First-principles data

A neutral Pt vacancy (site 3 of 4) in V<sub>2</sub>Pt<sub>9</sub>Zn (space group P4/mmm, tetragonal) (pure-element reservoirs, 48-atom supercell) was studied in N12 (remark: doubtful: it includes the strain energy of another functional's geometry), where its ΔE<sub>f</sub> equals 2.15 eV. Within HSE06, neutral N in an interstitial position in Au<sub>2</sub>AgZn (space group P4/mmm, tetragonal) (pure-element reservoirs, 32-atom supercell) (remark: doubtful: it includes the strain energy of another functional's geometry) is found to have a ΔE<sub>f</sub> of 3.33 eV. Within PBEsol, a neutral native O interstitial in Ba<sub>3</sub>Ti<sub>2</sub>MnO<sub>9</sub> (space group P-3m1, trigonal) (pure-element reservoirs, 45-atom supercell) is found to have a ΔE<sub>f</sub> of 2.05 eV. Within HSE06, a neutral Sn vacancy (6-fold site) in KNaSn<sub>2</sub>Cl<sub>6</sub> (space group R3, rhombohedral) (pure-element reservoirs, 40-atom supercell) (remark: doubtful: it includes the strain energy of another functional's geometry) is found to have a ΔE<sub>f</sub> of 1.91 eV. Within r2SCAN, a neutral Ni vacancy (5-fold site) in YNi3Si3 (space group I4/mmm) (28-atom cell, from the pure elements) is found to have a ΔE<sub>f</sub> of 2.22 eV. A neutral Sr vacancy in SrCa<sub>2</sub>YSe<sub>4</sub> (space group P2/m, monoclinic) (pure-element reservoirs, 32-atom supercell) was studied in r2SCAN, where its ΔE<sub>f</sub> equals 1.76 eV. A neutral Mn-on-W antisite (site 1 of 2) in Mn3WO6 (space group R-3) (40-atom cell, from the pure elements) was studied in r2SCAN+rVV10 (remark: not the ground state), where its ΔE<sub>f</sub> equals 0.98 eV. A neutral Mg antisite on the Ag site in Ba<sub>4</sub>MgAg<sub>2</sub> (space group P6<sub>3</sub>/mmc, hexagonal) (pure-element reservoirs, 42-atom supercell) was studied in r2SCAN, where its ΔE<sub>f</sub> equals 0.61 eV. A neutral In antisite on the Sc site in Sc<sub>3</sub>Ag<sub>3</sub>InSe<sub>8</sub> (space group R-3m, rhombohedral) (pure-element reservoirs, 30-atom supercell) was studied in LDA (remark: doubtful: it includes the strain energy of another functional's geometry), where its ΔE<sub>f</sub> equals 2.94 eV. Within SCAN, a neutral Al antisite on the Mn site in TaVMn<sub>2</sub>Ir<sub>2</sub>Al<sub>2</sub> (space group P-4m2, tetragonal) (pure-element reservoirs, 32-atom supercell) (remark: doubtful: it includes the strain energy of another functional's geometry) is found to have a ΔE<sub>f</sub> of 1.17 eV. Within PBEsol, a neutral Ag antisite on the S site in NaAg<sub>3</sub>HfS<sub>4</sub> (space group P-43m, cubic) (pure-element reservoirs, 36-atom supercell) is found to have a ΔE<sub>f</sub> of 4.27 eV. A neutral La vacancy in La2Pt3InSi4 (space group P-4m2) (30-atom cell, from the pure elements) was studied in SOGGA (remark: doubtful: it includes the strain energy of another functional's geometry), where its ΔE<sub>f</sub> equals 5.14 eV. A neutral Rh vacancy in RhNi (space group I41/amd) (36-atom cell, Rh-rich) was studied in HSE06 (remark: doubtful: it includes the strain energy of another functional's geometry), where its ΔE<sub>f</sub> equals 1.96 eV. A neutral Zn vacancy in Pd<sub>3</sub>CuZn (space group Cmcm, orthorhombic) (pure-element reservoirs, 30-atom supercell) was studied in PBEsol, where its ΔE<sub>f</sub> equals 2.66 eV. A neutral Hf vacancy in HfZr<sub>2</sub>TiN<sub>4</sub> (space group C2/m, monoclinic) (pure-element reservoirs, 32-atom supercell) was studied in r2SCAN, where its ΔE<sub>f</sub> equals 2.53 eV. A neutral Y vacancy in YCu6O8 (space group Fm-3m) (60-atom cell, from the pure elements) was studied in HSE06 (remark: doubtful: it includes the strain energy of another functional's geometry), where its ΔE<sub>f</sub> equals 12.66 eV. A neutral Ga vacancy (5-fold site) in CaZnGa<sub>3</sub> (space group I-4m2, tetragonal) (pure-element reservoirs, 25-atom supercell) was studied in r2SCAN, where its ΔE<sub>f</sub> equals 1.31 eV. A neutral Mg vacancy in MgScIrPt (space group P4mm, tetragonal) (pure-element reservoirs, 32-atom supercell) was studied in r2SCAN, where its ΔE<sub>f</sub> equals 2.88 eV. Neutral O in an interstitial position in YNi<sub>3</sub>Zn<sub>2</sub> (space group Cmmm, orthorhombic) (pure-element reservoirs, 36-atom supercell) was studied in HSE06 (remark: doubtful: it includes the strain energy of another functional's geometry), where its ΔE<sub>f</sub> equals -1.38 eV. A neutral Mo vacancy (next to 2 Mo and 6 Ta) in Ta2Mo5 (space group R-3m) (28-atom cell, Ta-rich) was studied in PBEsol, where its ΔE<sub>f</sub> equals 3.55 eV. A neutral Pb vacancy in Rb2PbTe2 (space group Ibam) (30-atom cell, from the pure elements) was studied in MACE-MPA-0+D3(BJ) (machine-learned potential) (remark: doubtful: it relaxed to a cell whose proportions differ from the given one's by over 8%), where its ΔE<sub>f</sub> equals 0.87 eV. Within PBEsol, a neutral Mn vacancy in Nb<sub>2</sub>CrMn (space group P4/mmm, tetragonal) (pure-element reservoirs, 32-atom supercell) is found to have a ΔE<sub>f</sub> of 2.26 eV. Within BLYP, a neutral Ta-on-Co antisite in TaRuCoZn (space group F-43m) (32-atom cell, from the pure elements) (remark: doubtful: it includes the strain energy of another functional's geometry) is found to have a ΔE<sub>f</sub> of 2.76 eV. A neutral As vacancy in Ba<sub>4</sub>AsSe<sub>2</sub> (space group P2<sub>1</sub>/m, monoclinic) (pure-element reservoirs, 28-atom supercell) was studied in r2SCAN, where its ΔE<sub>f</sub> equals 3.86 eV.